Simulation summary

PtAg4In (space group No. 187) by MACE-MPA-0 (machine-learned potential) -> Hill shear modulus 16.98 GPa, Hill-averaged Young's modulus 47.97 GPa, elastic modulus C11 137.6 GPa, elastic modulus C12 98.47 GPa, elastic modulus C13 46.54 GPa, elastic modulus C33 165.9 GPa
Ta4V5 (space group No. 139) by PET-OMAD-S (machine-learned potential) -> Hill shear modulus 27.97 GPa, Hill-averaged Young's modulus 79.59 GPa, elastic modulus C11 241.1 GPa, elastic modulus C12 134.3 GPa, elastic modulus C13 136.6 GPa, elastic modulus C33 245.7 GPa